Formula & Symmetry & Theory & Heat of formation [eV atom⁻¹] \\
\hline
TiCo2NiSi5 & P3m1 & PET-OMat-S (machine-learned potential) & -0.49 \\
AlCoMnRh & P$\bar{4}$2m & MACE-MPA-0 (machine-learned potential) & -0.48 \\